First-principles data

Hf4TiS4Se6 (space group P3m1), neutral Se interstitial (Se(i)), 45-atom cell, from the pure elements by PET-OMat-S+D3(BJ) (machine-learned potential) => energy of formation 1.73 eV
LiZn7Ag6 (space group Amm2) by r2SCAN => formation energy from the elements -0.07 eV atom⁻¹